## KCa2Ta3O10 in P21
r2SCAN results
Wulff shape flatness: 1.87
Wulff area fraction of the main facet family: 50 %
mean surface energy of the equilibrium morphology: 0.94 J/m^2

## Hf9ZrInGa3C6Sb in P3m1
r2SCAN results
Wulff shape flatness: 5.25
Wulff area fraction of the main facet family: 74 %
mean surface energy of the equilibrium morphology: 0.70 J/m^2
energy of formation of a 5 nm nanocrystal: -0.711 eV atom⁻¹
sphericity (Wulff construction): 0.59

## MgSeO4·2H2O in R3
r2SCAN results
remark: with most of the surface rearranged
Wulff shape flatness: 1

## In2SiF6 in Fm-3m
r2SCAN results
Wulff shape flatness: 1
elongation of the Wulff polyhedron: 1

## KSr2Hf2TiON5 in P4/nmm
r2SCAN results
Wulff shape flatness: 3.81

## Cs2Ru8Ir4Al7Ge3Si2 in I4/mmm
r2SCAN+rVV10 results
Wulff shape flatness: 15.46

## Ag2SnTe2S in Cmc21
r2SCAN+rVV10 results
Wulff shape flatness: 1.51
Wulff area fraction of the main facet family: 41 %
mean surface energy of the equilibrium morphology: 0.32 J/m^2

## HfZr3O8 in P1
r2SCAN results
Wulff shape flatness: 1.12
Wulff area fraction of the main facet family: 22 %
sphericity (Wulff construction): 0.88

## BaSrCa5Bi2SiO6 in Amm2
r2SCAN results
Wulff shape flatness: 2.28
Wulff area fraction of the main facet family: 53 %
mean surface energy of the equilibrium morphology: 0.56 J/m^2

## Ba2Sr3CaMg2Si4O16 in P3m1
r2SCAN+rVV10 results
Wulff shape flatness: 1
mean surface energy of the equilibrium morphology: 1.33 J/m^2

## Sr3TaO6 in P21/c
r2SCAN results
Wulff shape flatness: 1.09
Wulff area fraction of the main facet family: 35 %
mean surface energy of the equilibrium morphology: 0.58 J/m^2

## SnSb2O3(TeO3) in C2/m
r2SCAN results
Wulff shape flatness: 1.11
elongation of the Wulff polyhedron: 1.63
energy of formation of a 5 nm nanocrystal: -1.274 eV atom⁻¹

## Ta2Nb3Ni17TlSb2 in P4/mmm
r2SCAN results
Wulff shape flatness: 6.92
energy of formation of a 5 nm nanocrystal: -0.127 eV atom⁻¹

## alpha-Na2Si2O5
r2SCAN results
Wulff shape flatness: 2.52
Wulff area fraction of the main facet family: 58 %
mean surface energy of the equilibrium morphology: 0.76 J/m^2
energy of formation of a 5 nm nanocrystal: -2.622 eV atom⁻¹

## Sc2Zr5GeSe14 in P-1
r2SCAN results
Wulff shape flatness: 8.6
elongation of the Wulff polyhedron: 1.02

## RbBa4Nb13O22 in I4mm
r2SCAN results
Wulff shape flatness: 2.35
Wulff area fraction of the main facet family: 53 %
mean surface energy of the equilibrium morphology: 0.88 J/m^2
energy of formation of a 5 nm nanocrystal: -2.566 eV atom⁻¹